First-principles data

r²SCAN+rVV10 shifted to the HSE06 gap predicts that Ra2HgO2Br2 in C2/m has an onset of direct absorption at 1 per μm of 4.95 eV, a theoretical onset above band gap of 0.37 eV, an onset of direct absorption at 10 per μm of 5.56 eV, a direct absorption at 589 nm of 0.00 per μm and an efficiency of an ideal solar cell 0.5 μm thick by direct absorption of 0.0 %. r²SCAN shifted to the HSE06 gap predicts that B<sub>2</sub>CeCs<sub>2</sub>O<sub>6</sub> in R-3m has an onset of direct absorption at 1 per μm of 3.28 eV, a theoretical onset above band gap of 0.20 eV, an onset of direct absorption at 10 per μm of 3.81 eV, a direct absorption at 589 nm of 0.00 per μm and an efficiency of an ideal solar cell 0.5 μm thick by direct absorption of 2.2 %. r²SCAN+U shifted to the HSE06 gap predicts that Co<sub>2</sub>F<sub>6</sub>Ra in P-31m has an onset of direct absorption at 1 per μm of 5.05 eV, a theoretical onset above band gap of 0.19 eV, an onset of direct absorption at 10 per μm of 7.96 eV, a direct absorption at 589 nm of 0.00 per μm and an efficiency of an ideal solar cell 0.5 μm thick by direct absorption of 0.0 %. r²SCAN shifted to the HSE06 gap predicts that O<sub>11</sub>Se<sub>3</sub>V<sub>2</sub> in P2<sub>1</sub>/c has an onset of direct absorption at 1 per μm of 3.42 eV, a theoretical onset above band gap of 0.09 eV, an onset of direct absorption at 10 per μm of 3.59 eV, a direct absorption at 589 nm of 0.00 per μm and an efficiency of an ideal solar cell 0.5 μm thick by direct absorption of 1.6 %. r²SCAN+rVV10 shifted to the HSE06 gap predicts that GeI<sub>2</sub>N<sub>2</sub> in C2/m has an onset of direct absorption at 1 per μm of 3.22 eV, a theoretical onset above band gap of 0.41 eV, an onset of direct absorption at 10 per μm of 3.23 eV, a direct absorption at 589 nm of 0.00 per μm and an efficiency of an ideal solar cell 0.5 μm thick by direct absorption of 2.3 %. r²SCAN shifted to the HSE06 gap gives Sr2O(SO4) in C2/m an onset of direct absorption at 1 per μm of 4.91 eV, a theoretical onset above band gap of 0.37 eV, an onset of direct absorption at 10 per μm of 6.68 eV, a direct absorption at 589 nm of 0.00 per μm and an efficiency of an ideal solar cell 0.5 μm thick by direct absorption of 0.0 %. r²SCAN shifted to the HSE06 gap predicts that HO<sub>2</sub>Yb in Pnma has an onset of direct absorption at 1 per μm of 5.37 eV, a theoretical onset above band gap of 0.31 eV, an onset of direct absorption at 10 per μm of 5.59 eV, a direct absorption at 589 nm of 0.00 per μm and an efficiency of an ideal solar cell 0.5 μm thick by direct absorption of 0.0 %. r²SCAN+rVV10 shifted to the HSE06 gap predicts that AgBaCl<sub>4</sub>K in P2<sub>1</sub>/m has an onset of direct absorption at 1 per μm of 4.99 eV, a theoretical onset above band gap of 0.34 eV, an onset of direct absorption at 10 per μm of 6.10 eV, a direct absorption at 589 nm of 0.00 per μm and an efficiency of an ideal solar cell 0.5 μm thick by direct absorption of 0.0 %. r²SCAN shifted to the HSE06 gap gives O<sub>6</sub>SrTeTi in P-31c an onset of direct absorption at 1 per μm of 4.88 eV, a theoretical onset above band gap of 0.50 eV, an onset of direct absorption at 10 per μm of 5.16 eV, a direct absorption at 589 nm of 0.00 per μm and an efficiency of an ideal solar cell 0.5 μm thick by direct absorption of 0.0 %. r²SCAN shifted to the HSE06 gap predicts that FSY in Pnma has an onset of direct absorption at 1 per μm of 4.50 eV, a theoretical onset above band gap of 0.33 eV, an onset of direct absorption at 10 per μm of 4.57 eV, a direct absorption at 589 nm of 0.00 per μm and an efficiency of an ideal solar cell 0.5 μm thick by direct absorption of 0.0 %. r²SCAN shifted to the HSE06 gap gives CaF<sub>6</sub>Pt in P-31c an onset of direct absorption at 1 per μm of 5.10 eV, a theoretical onset above band gap of 0.24 eV, an onset of direct absorption at 10 per μm of 7.36 eV, a direct absorption at 589 nm of 0.00 per μm and an efficiency of an ideal solar cell 0.5 μm thick by direct absorption of 0.0 %. r²SCAN shifted to the HSE06 gap predicts that O<sub>6</sub>RhSr<sub>3</sub>Tb in R-3c (remark: 4f levels left out) has an onset of direct absorption at 1 per μm of 4.17 eV, a theoretical onset above band gap of 0.14 eV, an onset of direct absorption at 10 per μm of 4.39 eV, a direct absorption at 589 nm of 0.00 per μm and an efficiency of an ideal solar cell 0.5 μm thick by direct absorption of 0.0 %.